Ba3CeU2O9 [P3m1, No. 156] | r2SCAN+U | in-plane electron effective mass m*_ab: 2.6 m0